Crystal, Case, Method, Remark, Result
AlH(CH₃)₂* on Al-terminated Al₃Ta(110) precovered by CH₃* at 8.6 nm⁻², surface cell area 1.4 nm², optB88-vdW//rev-vdW-DF2, the same calculation in rev-vdW-DF2 missed its lab check on clean surfaces; an adsorbed state may be short-lived; the layer has a lower arrangement that the search missed, "adsorption energy, with more negative values meaning stronger binding -0.62 eV"
"MeOH adsorbed on zinc-blende ZnS(110), with one H2S for each top Zn, a third of them split into SH and H", "intact molecule, surface coverage 0.82 nm^-2", rev-vdW-DF2//r2SCAN+rVV10, "not checked against measurements; the surface is metastable, as it has a lower form", E_ad (negative values indicate attraction to the surface) -0.58 eV
"TaCl₅/hydroxylated m-HfO₂(001), bridging OH density 7.6 nm⁻²", "intact molecule, surface coverage 0.95 nm^-2", r2SCAN+rVV10, not checked against measurements, E_ad (negative values indicate attraction to the surface) -2.29 eV
GaMe3 adsorbed on β-Si3N4(10-10) with 4.5 NH2 and 4.5 NH per nm², "intact molecule, surface coverage 0.76 nm^-2", rev-vdW-DF2//r2SCAN+rVV10, not checked against measurements, E_ad (negative values indicate attraction to the surface) -1.05 eV
SiCl3N(CH3)2 adsorbed on Ni/Si-terminated NiSi(010) (axes b < a < c), -, r2SCAN+rVV10//rev-vdW-DF2, the same calculation in rev-vdW-DF2 missed its lab check, "adsorption energy, with more negative values meaning stronger binding -0.77 eV; formation energy relative to CH₄(g), NH₃(g), SiH₄(g), HCl(g) and H₂(g) -1.78 eV"
IrF6 adsorbed on Ir(211) precovered with 11.0 F per nm², 1.09 nm² cell, RPBE//rev-vdW-DF2, "the same calculation in rev-vdW-DF2 missed its lab check on clean surfaces; the layer rearranges into a higher form than its reference, and a lower one may exist", "adsorption energy, with more negative values meaning stronger binding 1.37 eV"
SiH(NMe2)3 adsorbed on bare Cu(100), "coverage 0.99 per nm², intact", vdW-DF2, the same calculation in r2SCAN+rVV10 missed its lab check, E_ad (negative values indicate attraction to the surface) -0.74 eV
"HfCp(NMe2)3 adsorbed on fluorinated bixbyite Y2O3(111), with 3.1 bridging F per nm²", "intact molecule, surface coverage 0.52 nm^-2", ωB97M-V//r2SCAN+rVV10, not checked against measurements, E_ad (negative values indicate attraction to the surface) -2.05 eV